NbRu₂Fe [No. 123] by rVV10 => density of states within about 0.2 eV of the Fermi level 0.792 states/eV per atom, mean Fermi velocity 2.989 10⁵ m/s, spin polarisation near the Fermi level -44.16 %, shear modulus (Hill average) 86.79 GPa, Young's modulus (Hill average) 229.6 GPa, elastic constant C11 315.3 GPa
PbZnSe₂ [No. 166], under 1.5 GPa pressure by PBEsol => density of states within about 0.2 eV of the Fermi level 0.067 states/eV per atom
HfZr₂N [No. 36], -4.5% (010) biaxial strain by v2-sregTM => density of states within about 0.2 eV of the Fermi level 0.678 states/eV per atom
SnMoSSe₃ [No. 6] by r2SCAN-L => density of states within about 0.2 eV of the Fermi level 0.365 states/eV per atom
WFe₃ [No. 123] by r2SCAN => density of states within about 0.2 eV of the Fermi level 0.558 states/eV per atom, mean Fermi velocity 4.040 10⁵ m/s, spin polarisation near the Fermi level 16.32 %, largest spin moment on one atom 2.723 μB
Sc₄Ru [No. 87], same cell size and shape as Sc₄Co by r2SCAN => density of states within about 0.2 eV of the Fermi level 1.000 states/eV per atom
Ag₄TeO₅ [No. 79] by r2SCAN-L => density of states within about 0.2 eV of the Fermi level 0.368 states/eV per atom
RhAgCu₅Al [No. 25], sheared by +3.38% between the [010] and [001] axes by PBEsol => density of states within about 0.2 eV of the Fermi level 0.403 states/eV per atom, energy relative to the unstrained cell 2.286 meV/atom, shear stress 1.699 GPa
ordered YP₀.₈Sb₀.₂ [No. 166], -1.5% (101̄0) biaxial strain by r2SCAN => density of states within about 0.2 eV of the Fermi level 0.137 states/eV per atom, energy relative to the unstrained cell 6.177 meV/atom, mean in-plane stress, positive in tension -2.689 GPa
WMo₂Ni [No. 166] by optB88-vdW => density of states within about 0.2 eV of the Fermi level 0.942 states/eV per atom, mean Fermi velocity 4.288 10⁵ m/s
Tl₂AgSb [No. 38], under 0.5 GPa pressure by mBEEF => density of states within about 0.2 eV of the Fermi level 0.316 states/eV per atom, mean Fermi velocity 7.987 10⁵ m/s
Y5ScGa2O2 [Amm2], +1.5% shear strain between [010] and [100] by HSE06 => density of states within about 0.2 eV of the Fermi level 0.543 states/eV per atom
Ca8Rh [Fm-3m] by LDA (remark: doubtful) => density of states within about 0.2 eV of the Fermi level 0.659 states/eV per atom
RhCo₇ [No. 225], +4.5% biaxial strain parallel to (001), zero out-of-plane strain by SOGGA => density of states within about 0.2 eV of the Fermi level 1.274 states/eV per atom, spin polarisation near the Fermi level -71.57 %, largest spin moment on one atom 1.834 μB
PSe₂ [No. 166] by OFR2 => density of states within about 0.2 eV of the Fermi level 0.458 states/eV per atom
CuAg₃ [No. 221] by r2SCAN (remark: doubtful) => density of states within about 0.2 eV of the Fermi level 0.322 states/eV per atom
NbSnPtS6 [R3] by HSE06 => density of states within about 0.2 eV of the Fermi level 0.299 states/eV per atom
LaFe₂AlO₆ [No. 123] by r2SCAN => density of states within about 0.2 eV of the Fermi level 0.280 states/eV per atom, spin polarisation near the Fermi level -20.68 %, largest spin moment on one atom 3.403 μB
NbRuSi [No. 189] by LDA => density of states within about 0.2 eV of the Fermi level 0.737 states/eV per atom
BaYZn₂Ga₂ [No. 164] by r2SCAN => density of states within about 0.2 eV of the Fermi level 0.391 states/eV per atom
FeAlSn [No. 107], same cell size and shape as FeAlGe by WC => density of states within about 0.2 eV of the Fermi level 0.464 states/eV per atom, mean Fermi velocity 2.783 10⁵ m/s, spin polarisation near the Fermi level -25.24 %, largest spin moment on one atom 0.857 μB
SmIn2O4Cl [P4/mmm] by HSE06 => density of states within about 0.2 eV of the Fermi level 0.281 states/eV per atom, spin polarisation near the Fermi level 98.48 %, largest spin moment on one atom 4.976 μB
TbPtC2 [Amm2], +2% uniaxial strain along [100] by mBEEF => density of states within about 0.2 eV of the Fermi level 0.830 states/eV per atom, mean Fermi velocity 1.319 10⁵ m/s, spin polarisation near the Fermi level -77.48 %, largest spin moment on one atom 5.610 μB
simple cubic barium bismuth oxide, under 6 GPa pressure by PBEsol => density of states within about 0.2 eV of the Fermi level 0.153 states/eV per atom